Simulation summary

Formula, Space group, Method, Vzz(Sb) [×10²¹ V/m²], EFG asymmetry (Sb), Magnitude of e²qQ/h at the Sb site [MHz], Highest Sb NQR frequency [MHz], Vzz(P) [×10²¹ V/m²], EFG asymmetry (P)
ordered Ba₂Sb₀.₅P₀.₅, C2/c, r2SCAN+rVV10, 4.86, 0.91, 63.8, 17.1, -1.01, 0.07